Task: estimate the PET-OMAD-S (machine-learned potential) result for Ag2CdSiSe3Te [Cm] (-1.5% biaxial strain in the (100) plane).
Answer: volume 25.8 Å³/atom